HfRhPtIn(100) surface [I-4m2, #119], thickness t = 4.2 Å
functional: HSEsol+SOC
theoretical band-gap energy: 0.00 eV

AuSb [Pnma], (001) surface, 11.2 Å film
functional: PBEsol
theoretical band-gap energy: 0.00 eV

Pd4CuIn(110) surface [C2/m, #12], thickness t = 10.4 Å
functional: LDA (VWN)
theoretical band-gap energy: 0.00 eV

PtGeS(110) surface [Pca21, #29], thickness t = 8.3 Å
functional: r2SCAN
theoretical band-gap energy: 0.00 eV